First-principles data

compound; space group; theory; remark; result
TiNiAl2; P4/mmm; rSCAN; doubtful: it includes the strain energy of another functional's geometry; E_f -0.50 eV/atom
orthorhombic AlPS4; I222, orthorhombic; r2SCAN+rVV10; doubtful: it includes the strain energy of another functional's geometry; ΔE (vs. I-4 phase) 6.49 meV per atom
La2Y2PSbBi2; P2/m; PET-MAD-S 1.6 (machine-learned potential); -; E_f -1.38 eV/atom
In2BAlAs4; R3m; PET-OMAD-S (machine-learned potential); -; mean atomic volume 23.1 Å³ per atom